- BeCd3Se4 (P-43m): PET-OMat-S+D3(BJ) (machine-learned potential) excess enthalpy over a mechanical mixture of F-43m BeSe and F-43m CdSe 37.58 meV per atom